{"formula": "MoRu4Al3", "sg": "P4/mmm", "xc": "HSE06", "remark": "doubtful: it includes the strain energy of another functional's geometry", "formation enthalpy [eV per atom]": -0.77}
{"formula": "Cu3Sn4", "sg": "C2/m", "xc": "PET-OMat-S (machine-learned potential)", "G_VRH [GPa]": 18.21, "Young's modulus (Voigt–Reuss–Hill average) [GPa]": 50.15, "Poisson's ratio (Hill)": 0.377, "v_L (polycrystal) [km/s]": 3.430, "transverse acoustic velocity v_T in polycrystalline form [km/s]": 1.526, "Debye temperature derived from elastic moduli [K]": 188.3}
{"formula": "NiAuO₂", "sg": "R3̄m, no. 166", "xc": "BEEF-vdW", "net magnetization [μB per atom]": 0.25}
{"formula": "Ag₄TiMg", "sg": "Cmmm, no. 65", "xc": "PET-OMAD-S (machine-learned potential)", "formation enthalpy [eV per atom]": -0.10}
{"formula": "NiTiTa₂", "sg": "P4mm, no. 99", "xc": "r2SCAN", "formation enthalpy [eV per atom]": -0.10}
{"formula": "Na₆H₄IBr", "sg": "C2/m, no. 12", "xc": "HSE06", "remark": "without LO-TO splitting", "highest Γ-point phonon frequency [1/cm]": 774}
{"formula": "Au₂RbCsF₈", "sg": "Imm2, no. 44", "xc": "SevenNet-0 (machine-learned potential)", "highest Γ-point phonon frequency of the simulation cell [1/cm]": 561.6}
{"formula": "Al₂CdBa₂O₆", "sg": "C2/m, no. 12", "xc": "r2SCAN", "D_calc [g/cm³]": 5.159, "mean NN distance [angstrom]": 1.935, "a-axis length [angstrom]": 10.10, "cell length b [angstrom]": 5.909, "c-axis length [angstrom]": 6.430, "cell angle beta (conventional cell) [deg]": 115.7}
{"formula": "InBi₂SbSe₆", "sg": "Pm, no. 6", "xc": "r2SCAN", "formation enthalpy [eV per atom]": -0.42}
{"formula": "MnLaSi₂", "sg": "Cmcm, no. 63", "xc": "SOGGA", "formation enthalpy [eV per atom]": -0.70}
{"formula": "GaAl₂P₃", "sg": "R3, no. 146", "xc": "r2SCAN+D3(BJ)", "remark": "without LO-TO splitting", "highest Γ-point phonon frequency [1/cm]": 446}
{"formula": "InBaGeH", "sg": "P3m1, no. 156", "xc": "PBEsol", "calculated direct gap E_g,dir [eV]": 0.431}
{"formula": "Gd₂B", "sg": "R3̄m, no. 166", "xc": "SOGGA", "formation enthalpy [eV per atom]": 0.08}
{"formula": "hexagonal La2O3", "sg": "P-3m1", "case": "+1.6% biaxial strain in the (10-10) plane", "xc": "r2SCAN", "strain energy [meV per atom]": 2.757, "average in-plane stress (tensile positive) [GPa]": 1.764}
{"formula": "As₄O₂SeS₃", "sg": "P1, no. 1", "xc": "rVV10", "calculated energy band gap [eV]": 0.86}
{"formula": "Ga₃PtPd₂Zr₃Li₃", "sg": "Imm2, no. 44", "xc": "optB88-vdW", "remark": "doubtful: it includes the strain energy of another functional's geometry", "formation enthalpy [eV per atom]": -0.68}